Calculations on the protolysis of CpRh(C2H4)2 by CH3CH2OH in the gas phase, giving Rh(CH3CH2O)(C2H4)2 and cyclopentadiene with ωB97X-D3(BJ) yield a bond length r(Rh–C) (reactant 1, reacting bond) of 2.20 Å, a Mayer bond order in reactant 1 of the Rh–C bond involved in the reaction of 1.83, a q_Hirshfeld(Rh) in the first reactant of 0.37 e, a bond distance d(H–O) (reactant 2, reacting bond) of 0.96 Å and a Mayer bond order (MBO) of the reactive H–O bond in the second reactant of 0.98.